First-principles data

| Crystal | Symmetry | Case | Method | Remark | Result |
|---|---|---|---|---|---|
| hexagonal GaN | - | (B_Ga + B_Ga) complex, charge +1, C1 symmetry, local vibrational mode: the 9th highest of 13 found about its light atoms, in a phonon gap | r²SCAN | further local modes may be missing | share of the mode's kinetic energy (on an N 1.60 Å from the defect's B) 0.21; share of the mode's kinetic energy (on the defect's B with the longer distance to its nearest N) 0.18; share of the mode's kinetic energy (on an N 1.66 Å from the defect's B) 0.12; share of the mode's kinetic energy (on an N 1.65 Å from the defect's B, the higher in share of 2 such) 0.12; share of the mode's kinetic energy (on an N 1.65 Å from the defect's B, the lower in share of 2 such) 0.10; share of the mode's kinetic energy (on an N 1.52 Å from the defect's B) 0.03 |
| cubic Y2O3 | - | (Ge_Y + N_O) complex, charge +1, C1 symmetry, local vibrational mode: the 4th highest of 4, mostly of atoms other than the defect's N | r²SCAN | may lie within the host's longitudinal optical band | share of the mode's kinetic energy (on an O 2.85 Å from the defect's N) 0.17; share of the mode's kinetic energy (on a nearby O) 0.17; share of the mode's kinetic energy (on an O 3.01 Å from the defect's N) 0.16; share of the mode's kinetic energy (on an O 3.03 Å from the defect's N) 0.05; share of the mode's kinetic energy (on a Ge 1.86 Å from the defect's N) 0.05 |
| 4H-SiC | - | complex of a Mg atom occupying a Si lattice site and a vanadium atom occupying a Si lattice site, 4H polytype, charge +1, Cs symmetry, local vibrational mode: the highest of 4, mostly of atoms other than the defect's Mg, in a phonon gap | r²SCAN | - | share of the mode's kinetic energy (on a C 2.09 Å from the defect's Mg) 0.32; share of the mode's kinetic energy (on a C 2.11 Å from the defect's Mg) 0.28; share of the mode's kinetic energy (on the defect's Mg) 0.07; share of the mode's kinetic energy (on a nearby C) 0.03 |
| α-Al2O3 | R-3c | C on Al's site next to Cl on O's site, charge +1, C1 symmetry, local vibrational mode: the 2nd highest of 3 | r²SCAN | - | share of the mode's kinetic energy (on the defect's C) 0.63; share of the mode's kinetic energy (on an O 1.42 Å from the defect's C) 0.13; share of the mode's kinetic energy (on an O 1.41 Å from the defect's C) 0.09; share of the mode's kinetic energy (on an O 1.36 Å from the defect's C) 0.02; angle of the motion from the c axis (for the defect's C) 31 degrees |